DFT results

compound	symmetry	system	theory	remark	mean outward shift of the defect site's first shell of neighbours [Å]	largest shift of a host atom [Å]
Mg$_{3}$Ag$_{4}$Al	#166	neutral antisite magnesium on the aluminum sublattice, cell size N$_{atoms}$ = 32	r2SCAN	-	0.053	0.062
Y$_{2}$MnAsO$_{8}$	#119	neutral oxygen vacancy (next to 1 Mn), cell size N$_{atoms}$ = 36	HSE06	-	0.358	0.360
IrCoNiAl$_{3}$	#38	neutral cobalt vacancy, cell size N$_{atoms}$ = 24	r2SCAN	-	-0.054	0.074
HfCo$_{2}$Ga	#194	neutral gallium vacancy, cell size N$_{atoms}$ = 32	r2SCAN	-	-0.168	0.195
LiSrBi	#62	neutral antisite bismuth on the strontium sublattice, cell size N$_{atoms}$ = 24	r2SCAN	-	-0.082	1.020
V$_{6}$WGe	#38	neutral antisite germanium on the vanadium sublattice (site 3 of 4), cell size N$_{atoms}$ = 32	r2SCAN	-	0.024	0.147
MgZnGa4O8	C2/m	neutral Ga vacancy (6-fold site), 28-atom cell	r2SCAN	-	0.194	0.335
Hf2Co12Si7	P-6	neutral Co vacancy (11-fold site), 42-atom cell	r2SCAN	doubtful: the cells may be in different spin or electronic states, so their differences needn't come from the stated change	-0.074	0.232
Fe$_{2}$CoNi$_{5}$	#55	neutral antisite nickel on the cobalt sublattice, cell size N$_{atoms}$ = 32	r2SCAN	-	-0.001	0.022
Zr$_{4}$CoPd	#124	neutral antisite cobalt on the palladium sublattice, cell size N$_{atoms}$ = 24	r2SCAN	-	-0.068	0.083
VIr$_{8}$	#139	neutral antisite vanadium on the iridium sublattice (next to 11 Ir and 1 V), cell size N$_{atoms}$ = 27	r2SCAN	-	-0.030	0.077
BaPdSnSi$_{2}$	#107	neutral antisite silicon on the tin sublattice, cell size N$_{atoms}$ = 25	r2SCAN	-	-0.267	0.318
MgZn7O8	C2/m	neutral O vacancy (site 1 of 4), 48-atom cell	HSE06	-	-0.052	0.207
Nb$_{2}$TiC$_{3}$	#12	neutral antisite titanium on the niobium sublattice (site 2 of 3), cell size N$_{atoms}$ = 36	r2SCAN	-	-0.024	0.025
MgZn$_{2}$O$_{3}$	#164	neutral antisite zinc on the magnesium sublattice, cell size N$_{atoms}$ = 48	r2SCAN	-	0.023	0.026
Pt$_{4}$Ni$_{3}$	#146	neutral antisite nickel on the platinum sublattice (site 1 of 2), cell size N$_{atoms}$ = 28	PBEsol	-	-0.038	0.059